OCl2 (I41/amd, no. 141), at 1 GPa
functional: HSE06+BSE
lowest direct exciton binding energy: 2.256 eV
lowest bright exciton energy: 2.392 eV

Sc2NiAlO6 (R3, no. 146)
functional: PBEsol+SOC
net magnetization: 0.10 Bohr magnetons per atom

Sr5PbSe6 (P-31m)
functional: r²SCAN
compression modulus: 45 GPa

Nb2SbO7F (Cmmm, no. 65), +3% biaxial strain in the (001) plane, other dimensions held
functional: HSE
⟨d_NN⟩: 1.985 Å
shortest center-to-vertex distance in the F coordination polyhedron: 2.183 Å
maximum first-shell F–neighbour separation r_max: 2.183 Å

Mg3S2Te (P63mc, no. 186)
functional: ωB97X
computed direct band gap: 6.735 eV

Tl2PbF2I4 (I4/mmm, no. 139)
functional: HSE
ΔE_f: -0.96 eV atom⁻¹

AlBNP (C2/m, no. 12)
functional: rev-vdW-DF2
electron effective mass: 0.56 m_0

scheelite SrWO4 (I41/a)
functional: mBJ
computed energy gap: 5.39 eV

AuTaF6 (P42/mcm, no. 132), on the lattice of AgTaF6
functional: HSE
compression modulus: 34 GPa

RhAlCu2 (Pmm2, no. 25)
functional: PET-OMAD-S (machine-learned potential)
minimum optical phonon frequency ω_min at the Γ point (imaginary modes negative): 83.84 cm⁻¹

GaAlP2 (P3m1, no. 156)
functional: r²SCAN
electron effective mass: 0.33 m_0

Ba2Al2O5 (P4/mmm, no. 123), at 20 GPa
functional: rigid-ion Morse (force field)
c44: 96.67 GPa
polycrystalline Poisson's ratio ν (Hill average): 0.396
isotropic aggregate V_P: 6.598 km/s
transverse sound velocity v_t of the polycrystalline aggregate: 2.740 km/s
Debye temperature from elastic wave velocities: 404.9 K

LaF2I (R-3m, no. 166), -1.5% biaxial strain in the (0001) plane
functional: rev-vdW-DF2
V/N: 21.8 A^3/atom

Ga5N4P (I-4m2, no. 119), +0.5% biaxial strain in the (001) plane
functional: WC
computed energy gap: 0.00 eV

CrNiF6 (R-3), -3% biaxial strain in the (0001) plane
functional: HSE
computed direct band gap: 2.771 eV
largest single-site spin moment (m_max): 1.813 μ_B
strain energy: 2.990 meV/atom
mean in-plane stress (negative in compression): -1.382 GPa

HfTaCoSi2 (I-4m2)
functional: BEEF-vdW
net magnetization: 0.28 Bohr magnetons per atom